Calculated properties

revTPSS run on Fe5Al4Si (space group R-3m, No. 166) finished: total magnetic moment per atom = 0.23 μ_B/atom
r²SCAN run on Ca2BiF(001) (space group P21/c, No. 14) finished: ionization potential (IP) = 3.49 eV
r²SCAN run on RbO3 (space group P21/c, No. 14) finished: formation energy from the elements = -0.67 eV per atom
r²SCAN run on Tb3Al (space group Pm-3m) finished: average volume per atom = 26.9 Å³ per atom